Calculated properties

[PBE+D3(BJ)] 2H-SnS2 (P-3m1), sheet, 3 layers: calculated band gap = 1.50 eV; vs experimental value: SnS2 (P-3m1): band gap 2.27 eV (monolayer)
[GGA-PBE] CdZn3SSeTe2 (Pmm2): aggregate compressional wave velocity VP = 3.865 km s⁻¹, transverse acoustic velocity vT in polycrystalline form = 2.048 km s⁻¹, Debye temperature derived from elastic moduli = 227.0 K
[GGA-PBE] Mg3Ag5 (C222): density of states within about 0.4 eV of the Fermi energy = 0.286 states/eV per atom
[GGA-PBE] L12 Ni3Fe (Pm-3m), (111) surface, 6.0 Å film: density of states within about 0.2 eV of the Fermi energy = 0.957 states/eV per atom, highest spin moment of any atom = 2.927 Bohr magnetons